Relaxed structures from a DFT study of Ni(acac)2 adsorbed on Ni/Si-terminated NiSi(111) precovered with 3.9 CH3 per nm²

They can include metastable forms and reference structures, such as a clean host or a free molecule. Learned potentials proposed many of the starting structures, and made any amorphous part.

A slab (C16H32Ni57O4Si64, net moment 1.2 μB), relaxed in rev-vdW-DF2 with the first 68 atoms held:
173
Lattice="12.7812 0 0 -2.3901 12.0786 0 0 0 27.5" pbc="T T F"
Si 12.391 1.375 6
Si 5.402 4.395 6
Si 11.195 7.415 6
Si 4.207 10.434 6
Ni 7.761 0.351 6.214
Ni 0.773 3.371 6.214
Ni 6.566 6.391 6.214
Ni -0.422 9.41 6.214
Si 2.795 2.331 6.349
Si 8.588 5.351 6.349
Si 1.6 8.37 6.349
Si 7.393 11.39 6.349
Si 8.068 2.721 6.425
Si 1.08 5.741 6.425
Si 6.873 8.76 6.425
Si -0.115 11.78 6.425
Ni 10.09 1.681 6.56
Ni 3.102 4.701 6.56
Ni 8.895 7.721 6.56
Ni 1.907 10.74 6.56
Si 5.46 0.657 6.774
Si 11.253 3.677 6.774
Si 4.265 6.697 6.774
Si 10.058 9.716 6.774
Ni 4.741 2.824 7.511
Ni 10.534 5.844 7.511
Ni 3.546 8.863 7.511
Ni 9.339 11.883 7.511
Ni 1.213 1.257 7.78
Ni 7.007 4.277 7.78
Ni 0.018 7.296 7.78
Ni 5.811 10.316 7.78
Si 7.483 0.404 8.517
Si 0.494 3.424 8.517
Si 6.288 6.443 8.517
Si -0.701 9.463 8.517
Ni 8.646 2.4 8.731
Ni 1.658 5.42 8.731
Ni 7.451 8.439 8.731
Ni 0.463 11.459 8.731
Si 10.668 1.36 8.866
Si 3.16 1.75 8.942
Si 3.68 4.379 8.866
Si 8.953 4.77 8.942
Si 9.473 7.399 8.866
Si 1.965 7.789 8.942
Si 2.485 10.419 8.866
Si 7.758 10.809 8.942
Ni 5.182 0.71 9.077
Ni 10.975 3.73 9.077
Ni 3.987 6.749 9.077
Ni 9.78 9.769 9.077
Si 6.345 2.706 9.291
Si -0.643 5.725 9.291
Si 5.15 8.745 9.291
Si -1.838 11.765 9.291
Ni -0.167 1.853 10.028
Ni 5.627 4.873 10.028
Ni -1.362 7.892 10.028
Ni 4.432 10.912 10.028
Ni 9.087 0.286 10.296
Ni 2.099 3.305 10.296
Ni 7.892 6.325 10.296
Ni 0.903 9.345 10.296
Si 8.368 2.453 11.033
Si 1.38 5.472 11.033
Si 7.173 8.492 11.033
Si 0.185 11.512 11.033
Ni 3.724 1.441 11.24
Ni 2.558 7.482 11.203
Ni 8.335 10.502 11.238
Ni 9.521 4.479 11.259
Si 5.737 0.354 11.449
Si 11.566 3.414 11.417
Si 4.549 6.405 11.428
Si 9.834 6.85 11.405
Si 10.369 9.451 11.433
Si 11.031 0.79 11.464
Ni 6.021 2.699 11.503
Si 4.023 3.817 11.462
Ni 4.866 8.774 11.549
Si 2.845 9.848 11.45
Ni -2.127 11.801 11.547
Ni -0.891 5.783 11.634
Si 0.277 7.764 11.745
Si 6.052 10.775 11.745
Si 1.429 1.73 11.754
Si 7.196 4.739 11.844
Ni 7.632 0.929 12.677
Ni 0.706 3.939 12.652
Ni 6.429 6.955 12.665
Ni -0.534 9.941 12.725
Ni 9.933 2.35 12.799
Ni 8.763 8.434 12.834
Ni 1.766 11.386 12.845
Ni 2.971 5.365 12.907
Si 3.378 1.357 13.601
Ni 4.566 3.434 13.638
Si 9.194 4.399 13.598
Ni 10.253 6.462 13.586
Si 2.302 7.471 13.561
Ni 3.405 9.526 13.638
Si 7.989 10.486 13.63
Ni 11.53 0.46 13.682
Si 6.653 2.617 13.74
Ni 1.032 1.676 13.906
Ni -0.122 7.565 13.873
Si 5.489 8.642 13.89
Ni 5.663 10.831 13.896
Si -1.619 11.551 13.855
Si 11.845 2.831 13.989
Si -0.69 5.268 14.1
Si 4.897 5.75 14.089
Ni 6.962 4.764 14.173
Si 8.097 6.771 14.25
Si 10.662 8.744 14.159
Si 3.621 11.831 14.181
Si 9.318 0.679 14.302
Si 2.369 3.566 14.305
Si 1.165 9.606 14.289
C 0.008 6.094 15.717
O 4.674 6.503 15.704
H 0.046 7.222 15.735
O 7.586 6.904 15.889
C 5.746 0.325 16
H 1.017 5.763 15.982
C 10.407 9.018 16.036
C 9.079 1.172 16.119
C 7.332 5.424 16.127
Ni 5.901 8.182 16.12
H 6.077 1.357 16.183
H 8.344 1.99 16.156
C 2.216 3.383 16.205
H 9.49 5.018 16.195
H 9.332 9.104 16.25
C 1.04 9.856 16.172
H 4.68 0.266 16.26
H 2.075 2.31 16.412
H -1.864 9.916 16.41
H 0.656 10.864 16.395
H 10.03 1.531 16.541
H -0.713 5.853 16.518
H 10.793 8.139 16.578
H 2.048 9.744 16.598
H 8.697 0.344 16.732
H 3.159 3.687 16.68
H 1.373 3.92 16.659
H 0.376 9.127 16.656
O 7.202 9.481 16.721
H 3.928 11.732 16.657
C 8.588 4.904 16.815
C 4.957 5.804 16.868
C 6.173 5.236 17.016
H 8.474 3.841 17.067
O 4.465 8.897 17.251
H 8.783 11.437 17.299
H 2.888 5.729 17.445
H 8.749 5.47 17.752
C 7.064 10.229 17.75
H 6.336 4.634 17.916
C 3.879 5.862 17.899
C 4.668 9.709 18.221
C 8.302 10.981 18.177
H 3.877 6.855 18.374
C 5.879 10.369 18.494
H 9.024 10.27 18.608
H 2.785 10.662 18.618
H 4.036 5.097 18.672
H 8.078 11.756 18.92
C 3.48 9.969 19.119
H 2.932 9.033 19.295
H 5.905 11.034 19.357
H 3.778 10.412 20.077

A slab (C16H32Ni57O4Si64), relaxed in rev-vdW-DF2 with the first 68 atoms held:
173
Lattice="12.7812 0 0 -2.3901 12.0786 0 0 0 27.5" pbc="T T F"
Si 12.391 1.375 6
Si 5.402 4.395 6
Si 11.195 7.415 6
Si 4.207 10.434 6
Ni 7.761 0.351 6.214
Ni 0.773 3.371 6.214
Ni 6.566 6.391 6.214
Ni -0.422 9.41 6.214
Si 2.795 2.331 6.349
Si 8.588 5.351 6.349
Si 1.6 8.37 6.349
Si 7.393 11.39 6.349
Si 8.068 2.721 6.425
Si 1.08 5.741 6.425
Si 6.873 8.76 6.425
Si -0.115 11.78 6.425
Ni 10.09 1.681 6.56
Ni 3.102 4.701 6.56
Ni 8.895 7.721 6.56
Ni 1.907 10.74 6.56
Si 5.46 0.657 6.774
Si 11.253 3.677 6.774
Si 4.265 6.697 6.774
Si 10.058 9.716 6.774
Ni 4.741 2.824 7.511
Ni 10.534 5.844 7.511
Ni 3.546 8.863 7.511
Ni 9.339 11.883 7.511
Ni 1.213 1.257 7.78
Ni 7.007 4.277 7.78
Ni 0.018 7.296 7.78
Ni 5.811 10.316 7.78
Si 7.483 0.404 8.517
Si 0.494 3.424 8.517
Si 6.288 6.443 8.517
Si -0.701 9.463 8.517
Ni 8.646 2.4 8.731
Ni 1.658 5.42 8.731
Ni 7.451 8.439 8.731
Ni 0.463 11.459 8.731
Si 10.668 1.36 8.866
Si 3.16 1.75 8.942
Si 3.68 4.379 8.866
Si 8.953 4.77 8.942
Si 9.473 7.399 8.866
Si 1.965 7.789 8.942
Si 2.485 10.419 8.866
Si 7.758 10.809 8.942
Ni 5.182 0.71 9.077
Ni 10.975 3.73 9.077
Ni 3.987 6.749 9.077
Ni 9.78 9.769 9.077
Si 6.345 2.706 9.291
Si -0.643 5.725 9.291
Si 5.15 8.745 9.291
Si -1.838 11.765 9.291
Ni -0.167 1.853 10.028
Ni 5.627 4.873 10.028
Ni -1.362 7.892 10.028
Ni 4.432 10.912 10.028
Ni 9.087 0.286 10.296
Ni 2.099 3.305 10.296
Ni 7.892 6.325 10.296
Ni 0.903 9.345 10.296
Si 8.368 2.453 11.033
Si 1.38 5.472 11.033
Si 7.173 8.492 11.033
Si 0.185 11.512 11.033
Ni 9.548 4.47 11.213
Ni 2.549 7.484 11.231
Ni 3.713 1.468 11.303
Ni 8.333 10.5 11.263
Si 5.752 0.391 11.425
Si 11.03 0.788 11.4
Si 11.539 3.403 11.381
Si 4.044 3.832 11.402
Si 4.605 6.451 11.416
Si 9.852 6.809 11.476
Ni 4.858 8.796 11.535
Si 10.342 9.404 11.462
Si 2.838 9.86 11.465
Ni -2.138 11.754 11.508
Ni 6.091 2.767 11.647
Ni -0.906 5.746 11.555
Si 7.269 4.741 11.747
Si 0.264 7.756 11.733
Si 6.031 10.787 11.752
Si 1.405 1.725 11.864
Ni 7.682 0.904 12.633
Ni 0.622 3.928 12.682
Ni 6.495 6.914 12.715
Ni -0.539 9.965 12.691
Ni 9.895 2.287 12.821
Ni 3.003 5.445 12.794
Ni 1.734 11.409 12.829
Ni 8.781 8.323 12.87
Ni 11.514 0.33 13.546
Ni 4.464 3.45 13.599
Si 9.316 4.4 13.574
Si 2.195 7.466 13.61
Si 7.941 10.36 13.625
Si 3.359 1.392 13.67
Ni 10.472 6.411 13.694
Ni 3.357 9.515 13.668
Si 5.397 8.541 13.822
Si -1.561 11.636 13.767
Si 11.743 2.675 13.937
Ni 6.893 4.535 13.887
Ni -0.114 7.741 13.884
Ni 5.627 10.735 13.91
Si 3.665 11.89 13.993
Si 6.309 2.242 14.097
Si -0.195 5.538 14.066
Si 4.915 5.752 14.114
Ni 1.053 1.767 14.183
Si 2.348 3.839 14.237
Si 10.644 8.748 14.183
Si 9.339 0.544 14.298
Si 8.205 6.554 14.3
Si 1.142 9.688 14.308
O 11.62 2.846 15.726
C 6.946 3.1 15.727
H 6.967 4.232 15.734
O 0.295 4.969 15.698
C 1.49 4.177 15.968
C 4.743 6.245 15.962
C 10.396 9.288 16.013
C -0.03 2.091 16.13
H 7.936 2.785 16.067
H 3.818 6.804 16.147
C 9.103 0.633 16.192
C 1.207 2.71 16.173
C 8.12 6.835 16.186
H 9.364 9.609 16.215
C 1.025 10.059 16.176
H 11.809 0.164 16.334
H 5.582 6.882 16.267
H -1.702 10.097 16.297
H 0.426 10.969 16.342
H 8.033 0.594 16.446
H 7.679 7.82 16.41
H 6.173 2.865 16.48
H 9.556 1.537 16.625
H 4.752 5.338 16.586
H 9.142 6.811 16.585
H 10.63 8.406 16.629
H 2.04 10.233 16.563
H 7.192 11.825 16.635
H 2.006 2.173 16.691
Ni 11.496 4.526 16.694
H 7.536 6.064 16.709
H 0.571 9.222 16.728
C 12.427 0.861 16.915
H 2.297 5.834 17.102
H 0.568 0.349 17.221
C 2.128 4.758 17.218
H 3.082 4.261 17.443
O 9.997 3.9 17.552
O -1.078 6.075 17.661
H 11.865 1.157 17.818
H 1.445 4.607 18.072
H 7.397 3.955 18.482
C 9.474 4.449 18.593
C 11.022 6.369 18.712
H 11.081 8.508 18.835
H 8.416 2.659 19.128
C 8.259 3.747 19.137
C 9.947 5.618 19.202
C -1.335 7.638 19.405
H -0.239 7.7 19.427
H 9.435 5.975 20.095
H 8.016 4.082 20.152
H 11.047 7.696 20.425

A slab (C16H32Ni57O4Si64), relaxed in rev-vdW-DF2 with the first 68 atoms held:
173
Lattice="12.7812 0 0 -2.3901 12.0786 0 0 0 27.5" pbc="T T F"
Si 12.391 1.375 6
Si 5.402 4.395 6
Si 11.195 7.415 6
Si 4.207 10.434 6
Ni 7.761 0.351 6.214
Ni 0.773 3.371 6.214
Ni 6.566 6.391 6.214
Ni -0.422 9.41 6.214
Si 2.795 2.331 6.349
Si 8.588 5.351 6.349
Si 1.6 8.37 6.349
Si 7.393 11.39 6.349
Si 8.068 2.721 6.425
Si 1.08 5.741 6.425
Si 6.873 8.76 6.425
Si -0.115 11.78 6.425
Ni 10.09 1.681 6.56
Ni 3.102 4.701 6.56
Ni 8.895 7.721 6.56
Ni 1.907 10.74 6.56
Si 5.46 0.657 6.774
Si 11.253 3.677 6.774
Si 4.265 6.697 6.774
Si 10.058 9.716 6.774
Ni 4.741 2.824 7.511
Ni 10.534 5.844 7.511
Ni 3.546 8.863 7.511
Ni 9.339 11.883 7.511
Ni 1.213 1.257 7.78
Ni 7.007 4.277 7.78
Ni 0.018 7.296 7.78
Ni 5.811 10.316 7.78
Si 7.483 0.404 8.517
Si 0.494 3.424 8.517
Si 6.288 6.443 8.517
Si -0.701 9.463 8.517
Ni 8.646 2.4 8.731
Ni 1.658 5.42 8.731
Ni 7.451 8.439 8.731
Ni 0.463 11.459 8.731
Si 10.668 1.36 8.866
Si 3.16 1.75 8.942
Si 3.68 4.379 8.866
Si 8.953 4.77 8.942
Si 9.473 7.399 8.866
Si 1.965 7.789 8.942
Si 2.485 10.419 8.866
Si 7.758 10.809 8.942
Ni 5.182 0.71 9.077
Ni 10.975 3.73 9.077
Ni 3.987 6.749 9.077
Ni 9.78 9.769 9.077
Si 6.345 2.706 9.291
Si -0.643 5.725 9.291
Si 5.15 8.745 9.291
Si -1.838 11.765 9.291
Ni -0.167 1.853 10.028
Ni 5.627 4.873 10.028
Ni -1.362 7.892 10.028
Ni 4.432 10.912 10.028
Ni 9.087 0.286 10.296
Ni 2.099 3.305 10.296
Ni 7.892 6.325 10.296
Ni 0.903 9.345 10.296
Si 8.368 2.453 11.033
Si 1.38 5.472 11.033
Si 7.173 8.492 11.033
Si 0.185 11.512 11.033
Ni 2.538 7.493 11.247
Ni 8.335 10.5 11.226
Ni 3.719 1.441 11.254
Ni 9.515 4.471 11.283
Si 11.544 3.387 11.437
Si 4.564 6.416 11.415
Si 9.829 6.841 11.435
Si 10.357 9.436 11.445
Si 2.839 9.865 11.439
Si 5.736 0.367 11.454
Si 11.027 0.785 11.479
Ni 6.047 2.722 11.536
Si 4.038 3.799 11.464
Ni -2.128 11.792 11.54
Ni -0.928 5.756 11.578
Ni 4.869 8.782 11.567
Si 0.247 7.757 11.748
Si 6.054 10.773 11.741
Si 1.428 1.722 11.778
Si 7.215 4.738 11.769
Ni 0.707 3.923 12.608
Ni 6.497 6.943 12.593
Ni 7.637 0.873 12.702
Ni -0.545 9.94 12.721
Ni 2.952 5.362 12.81
Ni 8.764 8.397 12.826
Ni 9.922 2.337 12.853
Ni 1.756 11.404 12.859
Si 3.383 1.402 13.642
Ni 10.284 6.451 13.627
Si 2.167 7.396 13.626
Ni 3.313 9.46 13.612
Si 7.993 10.441 13.607
Ni 11.548 0.446 13.679
Ni 4.559 3.466 13.667
Si 9.137 4.402 13.666
Si 6.617 2.54 13.815
Si -1.556 11.615 13.834
Ni 6.835 4.742 13.95
Ni -0.164 7.59 13.896
Si 5.246 8.386 13.945
Ni 5.646 10.621 13.882
Ni 1.059 1.738 13.962
Si 11.854 2.834 14.015
Si -0.575 5.351 13.959
Si 4.86 5.857 13.983
Si 10.632 8.747 14.16
Si 3.65 11.755 14.163
Si 9.31 0.546 14.297
Si 2.344 3.677 14.32
Si 8.099 6.717 14.299
Si 1.129 9.613 14.302
C 5.805 0.148 16.014
C 10.328 9.251 15.988
C 2.207 4.147 16.149
C 7.746 7.061 16.136
H 9.376 9.786 16.108
H 4.741 0.308 16.227
C 9.155 0.865 16.154
H 2.363 5.234 16.246
C 0.97 9.842 16.184
H 6.353 1.055 16.299
H 8.581 1.787 16.336
H 7.672 8.143 16.322
H 6.802 6.585 16.442
H -1.656 9.897 16.376
H 0.459 10.789 16.417
H 10.156 1.003 16.585
H 1.24 3.88 16.597
H 10.298 8.329 16.589
H 0.402 9.015 16.633
H 1.972 9.858 16.636
H 3.781 11.393 16.636
H 8.664 0.036 16.684
H 2.998 3.633 16.717
H 8.561 6.643 16.742
H -0.202 6.664 16.962
H 3.044 1.184 17.356
H 7.588 3.953 17.605
C -0.399 6.57 18.046
O -0.425 4.233 18.28
C 11.629 5.29 18.288
H 8.045 10.406 18.281
C 2.781 0.892 18.386
O 0.772 2.094 18.442
H -0.972 7.447 18.372
C 1.284 0.922 18.529
Ni 11.769 2.51 18.532
C 10.24 5.298 18.457
H 9.723 6.256 18.477
O 9.981 2.938 18.612
C 9.488 4.122 18.571
C 7.983 4.177 18.611
H 0.572 6.54 18.558
H 0.81 11.98 18.596
C -1.835 11.821 18.723
O 11.197 0.782 18.804
H -1.298 10.876 18.785
H 7.618 5.168 18.907
C 9.552 11.816 18.852
H 3.233 1.637 19.057
H 9.47 9.659 19.07
C 8.802 10.529 19.071
H 7.598 3.411 19.298
H 8.264 10.578 20.029

A slab (C16H32Ni57O4Si64), relaxed in rev-vdW-DF2 with the first 68 atoms held:
173
Lattice="12.7812 0 0 -2.3901 12.0786 0 0 0 27.5" pbc="T T F"
Si 12.391 1.375 6
Si 5.402 4.395 6
Si 11.195 7.415 6
Si 4.207 10.434 6
Ni 7.761 0.351 6.214
Ni 0.773 3.371 6.214
Ni 6.566 6.391 6.214
Ni -0.422 9.41 6.214
Si 2.795 2.331 6.349
Si 8.588 5.351 6.349
Si 1.6 8.37 6.349
Si 7.393 11.39 6.349
Si 8.068 2.721 6.425
Si 1.08 5.741 6.425
Si 6.873 8.76 6.425
Si -0.115 11.78 6.425
Ni 10.09 1.681 6.56
Ni 3.102 4.701 6.56
Ni 8.895 7.721 6.56
Ni 1.907 10.74 6.56
Si 5.46 0.657 6.774
Si 11.253 3.677 6.774
Si 4.265 6.697 6.774
Si 10.058 9.716 6.774
Ni 4.741 2.824 7.511
Ni 10.534 5.844 7.511
Ni 3.546 8.863 7.511
Ni 9.339 11.883 7.511
Ni 1.213 1.257 7.78
Ni 7.007 4.277 7.78
Ni 0.018 7.296 7.78
Ni 5.811 10.316 7.78
Si 7.483 0.404 8.517
Si 0.494 3.424 8.517
Si 6.288 6.443 8.517
Si -0.701 9.463 8.517
Ni 8.646 2.4 8.731
Ni 1.658 5.42 8.731
Ni 7.451 8.439 8.731
Ni 0.463 11.459 8.731
Si 10.668 1.36 8.866
Si 3.16 1.75 8.942
Si 3.68 4.379 8.866
Si 8.953 4.77 8.942
Si 9.473 7.399 8.866
Si 1.965 7.789 8.942
Si 2.485 10.419 8.866
Si 7.758 10.809 8.942
Ni 5.182 0.71 9.077
Ni 10.975 3.73 9.077
Ni 3.987 6.749 9.077
Ni 9.78 9.769 9.077
Si 6.345 2.706 9.291
Si -0.643 5.725 9.291
Si 5.15 8.745 9.291
Si -1.838 11.765 9.291
Ni -0.167 1.853 10.028
Ni 5.627 4.873 10.028
Ni -1.362 7.892 10.028
Ni 4.432 10.912 10.028
Ni 9.087 0.286 10.296
Ni 2.099 3.305 10.296
Ni 7.892 6.325 10.296
Ni 0.903 9.345 10.296
Si 8.368 2.453 11.033
Si 1.38 5.472 11.033
Si 7.173 8.492 11.033
Si 0.185 11.512 11.033
Ni 2.549 7.489 11.231
Ni 3.705 1.454 11.263
Ni 9.531 4.475 11.257
Ni 8.339 10.508 11.256
Si 5.734 0.378 11.442
Si 11.034 0.789 11.402
Si 11.54 3.409 11.38
Si 4.598 6.436 11.421
Ni 6.042 2.738 11.549
Si 4.035 3.829 11.457
Si 9.852 6.809 11.486
Ni 4.855 8.785 11.525
Si 10.347 9.409 11.461
Si 2.836 9.87 11.455
Ni -2.131 11.758 11.513
Ni -0.903 5.741 11.553
Si 0.258 7.756 11.726
Si 6.048 10.77 11.748
Si 7.246 4.729 11.753
Si 1.42 1.719 11.862
Ni 7.624 0.895 12.695
Ni 0.641 3.927 12.681
Ni 6.493 6.939 12.696
Ni -0.536 9.962 12.699
Ni 9.906 2.295 12.801
Ni 3.005 5.449 12.813
Ni 8.778 8.344 12.862
Ni 1.764 11.423 12.863
Ni 11.514 0.342 13.554
Si 3.407 1.425 13.639
Si 9.221 4.372 13.648
Si 2.184 7.458 13.597
Ni 3.368 9.498 13.633
Si 7.94 10.388 13.626
Ni 4.567 3.489 13.677
Ni 10.471 6.373 13.696
Si 6.63 2.55 13.832
Si 5.428 8.584 13.8
Si -1.55 11.641 13.774
Si 11.762 2.682 13.922
Ni 6.896 4.723 13.919
Ni -0.124 7.727 13.872
Ni 5.635 10.761 13.903
Si -0.157 5.532 14.073
Ni 1.078 1.771 14.167
Si 2.401 3.814 14.235
Si 4.895 5.818 14.168
Si 10.634 8.729 14.175
Si 3.619 11.809 14.204
Si 9.321 0.598 14.312
Si 8.229 6.627 14.317
Si 1.163 9.666 14.302
O 11.66 2.885 15.704
O 0.379 4.979 15.702
C 5.661 0.222 16.041
C 1.551 4.153 15.965
C 4.686 6.426 15.981
C 10.368 9.276 16.002
C -0.011 2.1 16.109
H 3.733 6.95 16.132
H 4.588 0.102 16.241
C 9.075 0.937 16.165
C 1.239 2.691 16.158
C 8.059 6.896 16.194
H 9.332 9.589 16.189
C 0.974 9.799 16.198
H 11.759 0.205 16.322
H 5.924 1.263 16.27
H 5.491 7.12 16.25
H -1.744 10.099 16.281
H 8.03 1.209 16.363
H 7.606 7.873 16.423
H 9.711 1.766 16.5
H 0.44 10.718 16.488
H 7.444 6.104 16.646
H 9.057 6.854 16.65
H 10.604 8.406 16.634
H 0.417 8.93 16.582
H 9.311 0.032 16.746
H 2.025 2.137 16.68
Ni 11.556 4.57 16.664
H 4.743 5.557 16.653
H 1.97 9.806 16.663
H 3.836 11.632 16.71
C 12.412 0.878 16.894
H 2.378 5.779 17.13
H 0.54 0.331 17.182
C 2.212 4.701 17.219
O 9.996 4.007 17.433
H 3.171 4.198 17.407
O -0.993 6.089 17.669
H 11.878 1.191 17.808
H 7.418 3.966 18.017
H 1.548 4.525 18.083
C 9.422 4.575 18.433
C 11.063 6.401 18.686
H -1.306 8.503 18.777
C 8.131 3.93 18.857
H 8.302 2.867 19.083
C 9.915 5.709 19.093
C -1.248 7.621 19.434
H 7.689 4.427 19.729
H -0.191 7.495 19.711
H 9.36 6.091 19.948
H 10.937 7.805 20.334
